Simulation summary

| Formula | Space group | System | Method | Remark | Result |
|---|---|---|---|---|---|
| amorphous Ga-Zn oxide (Ga:Zn = 1:5) | - | O atom (bonded to 1 Ga and 2 Zn; 3.39 Å from the defect) at an O vacancy holding one H (charge -1; as H on metal; the missing O was bonded to 4 Zn; nearest metals Zn at 1.4 Å, Zn at 1.6 Å, Zn at 1.8 Å, Zn at 2.2 Å and Zn at 3.6 Å) | HSE06 on r2SCAN geometries | such values missed their lab check; a learned potential made the glass; metals trap two of the electrons, and in HSE06 such forms are almost never as stable as charge +1 | ¹⁷O quadrupole coupling constant (C_Q) 4.35 MHz |
| Ru(0001) (clean surface) | - | bis(ethylcyclopentadienyl)ruthenium adsorbed on a full inhibitor layer of pentanenitrile (bound by BuCN → C5H8N* + ½ H2; 2.5 per nm²), 1.57 nm² cell | r2SCAN+rVV10 | not checked against measurements | molecular E_ads, negative for exothermic adsorption -0.95 eV |
| MoO2Br2 + Al → MoO2Br + AlBr reaction with all species adsorbed on Mo(111) | - | - | r2SCAN+rVV10//rev-vdW-DF2 | the same calculation in rev-vdW-DF2 missed its lab check | energy barrier measured from the isolated adsorbed reactants 0.89 eV |
| product complex of the vapor-phase ligand redistribution SnCl4 + AlI3 → SnCl3I + AlClI2 | - | singlet | ωB97X-D3(BJ) | - | entropy with respect to the infinitely separated reactants (298 K, 1 bar) -157.1 J/(mol K); length of the additional Cl-Al bond between the two reactants 2.35 Å; Mayer bond order of the additional Cl–Al bond between the two reactants 0.57; Hirshfeld fragment charge (first reactant) 0.01 e |
| clean TiN(100) slab | - | F atom (in C4F6; bonded to C; F-C 1.30 Å; one of 2 alike) of reacted octafluorocyclobutane (split into C4F6 (on Ti) and 2 × F (on Ti)), coverage 0.86 per nm² | PBEsol ΔSCF on r2SCAN+rVV10 geometries | not checked against measurements; other products may be lower; a charge-transfer final state, so the main line may lie higher | F 1s XPS chemical shift referenced to F bonded to C in the free C4F8 molecule after addition of the adsorbate-free surface's work function -2.70 eV |
| tetragonal (P42/nmc) Hf0.5Zr0.5O2 doped with Sc on 6.25% of the cation sites, with compensating vacancies on 1.56% and uncompensated vacancies on 1.56% of the O sites | - | stress-free, one quasi-random Hf15Zr15Sc2O62 cell | r2SCAN+rVV10 | - | effective CN of Sc 6.3; mean bond distance of Sc to its bonded neighbours 2.154 Å; effective CN of Hf 6.6; mean bond distance of Hf to its bonded neighbours 2.130 Å; effective CN of Zr 6.6; mean bond distance of Zr to its bonded neighbours 2.157 Å |
| amorphous phase of In-Ga-Zn-O with 1:2:1 cation stoichiometry | - | Ga atom (bonded to 4 O; to 5 O without the defect; 2.69 Å from the defect) at an O vacancy (charge +2; the missing O was bonded to 3 Ga; nearest metals Ga at 2.5 Å, Ga at 2.7 Å, Ga at 3.3 Å, Zn at 3.3 Å and Zn at 3.4 Å) | r²SCAN | such values missed their lab check; a learned potential made the glass; includes a lasting rearrangement of the glass | ⁷¹Ga quadrupolar coupling constant C_Q -13.5 MHz; EFG asymmetry parameter η 0.62 |
| molybdenum phosphide (MoP) | No. 187 | free-standing (0001) nanofilm (thickness 1.75 nm), 11 atomic layers, both faces Mo-terminated, with 5.5 H atoms/nm² adsorbed in an ordered layer on the top face | PBEsol + non-self-consistent spin-orbit coupling on rescaled r2SCAN geometries | - | density of states at the Fermi energy per conductor atom 0.558 states/(eV atom) |
| gaseous MoF3Cl2⁻ | - | triplet, anion of: dichlorotrifluoromolybdenum | ωB97X-D3(BJ) | - | charge on the Mo atom from Hirshfeld population analysis (HPA) 0.66 e; minimum Hirshfeld charge on a single F atom -0.39 e; max. Hirshfeld charge on one F atom -0.28 e; minimum Hirshfeld charge on a single Cl atom -0.43 e; max. Hirshfeld charge on one Cl atom -0.28 e; Hirshfeld spin on Mo 1.64 |
| Hf5Si3 | No. 193 | r2SCAN structure | PBEsol | - | average carrier speed at the Fermi level 4.15 ×10⁵ m/s |
| the gas-phase ion-pair formation e⁻ + HCOCl → ClCO⁺ + H⁻ + e⁻ | - | - | r2SCAN-D4//ωB97X-D3(BJ) | not checked against measurements | thermodynamic energy threshold E_thr at 0 K 11.52 eV |
| m-ZrO2 (010) slab in vacuum (P21/c, 5 cation layers) | - | bare | r2SCAN+rVV10 | not checked against measurements; it may have no barrier to the lower form; only metastable | γ_surf (mean of both faces) 2.0 J m-2; energy difference E − E_m (m: bulk monoclinic P21/c phase) 656.4 meV per cation; ΔE above the lowest-energy configuration found for the same film 118 meV per cation; magnitude of the vacuum-level step across the film 0.16 eV |